DFT results

We ran PBEsol+DMFT on NaNiSO₄F (space group C2/c) (remark: not the ground state) and found that its largest lasting moment of a d shell in the paramagnet is 1.900 μB and its largest instantaneous moment of a d shell is 1.926 μB.